Simulation summary

* (101)-oriented α-cristobalite SiO₂ with a single-silanol surface concentration of 4.9 × 10¹⁴ cm⁻², C atom (in C4H12NSi; bonded to 3 H and N; one of 2 alike) of the adsorbed product of the step O-H* + SiMe2(NMe2)2 → O-SiMe2(NMe2)* + HNMe2, θ = 0.61 nm⁻²: PBEsol ΔSCF on r2SCAN+rVV10 geometries (remark: not checked against measurements; the product may have lower forms) change in C 1s binding energy from that of C bonded to one N and 3 H in bis(dimethylamino)dimethylsilane vapour 0.23 eV